compound & symmetry & case & functional & remark & result \\
\hline
GaAl₃Ni₂Y₂ & Cm & - & LDA & doubtful: it includes the strain energy of another functional's geometry & energy of formation -0.7 eV/atom \\
PtSeTe & C2/m & neutral Se vacancy (site 1 of 2), 36-atom cell & r2SCAN+D3(BJ) & - & mean outward shift of the defect site's first shell of neighbours 0.038 Å; largest shift of a host atom 0.431 Å \\